Formula, Space group, System, Theory, Remark, Result
a-InGaZnO4 obtained at a quenching rate of 3 K ps⁻¹, -, "Zn atom (bonded to 4 O; 2.26 Å from the defect) at interstitial H (charge +1; as a hydroxyl; nearest metals Zn at 2.3 Å, Ga at 2.4 Å, Zn at 2.4 Å, In at 2.6 Å and Zn at 2.7 Å)", LAK on r2SCAN geometries, such values missed their lab check; a learned potential made the glass, ⁶⁷Zn quadrupolar coupling constant C_Q 13.9 MHz
VSi2, #180, "free-standing [2-1-10] nanowire (d = 0.65 nm), wire stoichiometry V4Si8, 12 atoms in the 1D unit cell", RPBE on rescaled r2SCAN geometries, partly reconstructed from the ideal cut; functionals differ widely on its moments, maximum atomic magnetic moment 0.97 Bohr magnetons; min. on-site moment μ_min (negative if antiparallel to μ_max) -0.82 Bohr magnetons; net total of the atom-resolved magnetic moments (12-atom cell) 0.01 Bohr magnetons
gas-phase dissociative ionization e⁻ + Ru(chd) → Ru⁺ + chd + 2 e⁻, -, "chd: 1,3-cyclohexadiene", r2SCAN-D4//ωB97X-D3(BJ), not checked against measurements; an atom's spin-orbit lowering may be too small, thermodynamic energy threshold E_thr at 0 K 9.96 eV
wurtzite AlN with Mg on 16.7% of the cation sites and Hf on 16.7% of the cation sites, -, "(0001) film at +2% biaxial strain, one quasi-random Al32Mg8Hf8N48 cell, single domain", DFT (LDA), the same calculation in r2SCAN+rVV10 missed its lab check, "out-of-plane d33,f of a substrate-clamped film 21.44 pm/V"
"otherwise clean Ge(001)-2×1, strained by +1.5% in its plane", -, "reaction SiH2* → SiH* + H* (decomposition of an adsorbed fragment; the group's H moves to a surface Ge atom that is bonded to its site) bridging neighbouring atoms of two dimers in one row (Ge and Ge), 2.64 nm² cell", RPBE//r2SCAN+rVV10, "not checked against measurements; a state with two lone dangling bonds may have a lower, spin-polarized form", ΔE_rxn 0.23 eV
"NH2⁻ formation from gaseous SbH2(NH2) by electron-induced ion-pair dissociation, leaving SbH2⁺", -, -, B2GP-PLYP-D3(BJ)//ωB97X-D3(BJ), not checked against measurements, thermodynamic energy threshold E_thr at 0 K 10.48 eV
"unsupported 6-cation-layer slab model of the (11-20) surface of α-Al2O3 (corundum, R-3c)", -, "indices for (a, b, c) = (4.8, 4.8, 13.0) Å, 2 NH3(ads) per 36 Å² on each side", r2SCAN+rVV10, not checked against measurements, "d_1,2 (cation layers numbered from the surface, mean of both surfaces) 2.377 Å; d_2,3 (cation layers numbered from the surface, mean of both surfaces) 2.380 Å; d_3,4 (cation layers numbered from the surface, mean of both surfaces) 2.373 Å"
diamond cubic Si, -, "substitutional Au paired with substitutional Te (Au_Si–Te_Si), net magnetization 2 μB (q = +1), 1 μB (q = 0)", hybrid DFT (HSE06), "the spin is unsure; such barriers missed their lab check, and real ones can be far lower", "activation barrier for capture of an electron at charge +1, Marcus model 0.42 eV; Marcus hole-capture barrier, q = 0 0.14 eV"